Formula, Space group, Case, Method, Result
rhombohedral intermetallic PtAg, R-3m, "(0001) face, 9.4 Å thick film", DFT-r2SCAN, surface energy 1.1 J/m2
CaRuCoSi2, I-4m2, -, r2SCAN+rVV10, density of states within about 0.4 eV of the Fermi level 0.474 states/eV per atom